First-principles data

Zr2Zn [I4/mmm], (101) surface
functional: DFT-r2SCAN
surface energy: 1.84 J/m²

orthorhombic Sm₄AlS₂ [Cmcm], (012) surface
functional: r²SCAN+rVV10
surface energy: 1.14 J/m²

D03 Fe₃Ga [Fm3̄m], (331) surface
functional: DFT-PBEsol
surface energy: 2.48 J/m²

hexagonal ordered Sr₀.₅Ca₀.₅P [P6̄2m], (112̄0) surface
functional: DFT-r2SCAN
surface energy: 0.78 J/m²